r²SCAN with HSE06's shift predicts that amorphous silicon aluminum boron oxynitride (Al/(Si+Al+B) = 0.22, B/(Si+Al+B) = 0.14, N/(N+O) = 0.05) (remark: a learned potential made the glass) has a computed Tauc-plot optical bandgap of 6.98 eV and a refractive index at a wavelength of 633 nm of 1.508.

r²SCAN with HSE06's shift predicts that amorphous Si67P20Zr13 oxide (remark: a learned potential made the glass) has a computed Tauc-plot optical bandgap of 6.12 eV and a refractive index at a wavelength of 633 nm of 1.547.

r²SCAN with HSE06's shift predicts that amorphous Hf61Ta31Ba8 oxide (remark: a learned potential made the glass) has a computed Tauc-plot optical bandgap of 4.86 eV and a refractive index at a wavelength of 633 nm of 2.072.

r²SCAN+rVV10 gives amorphous Hf91Ti9 oxide (remark: a learned potential made the glass) a mass density (ρ) of 8.885 g/cm^3, a Young's modulus E of 150 GPa, a mean coordination of the cations of 6.27, a mean nearest-neighbour bond distance of 2.086 Å and an energy of formation ΔEf of -3.69 eV atom⁻¹.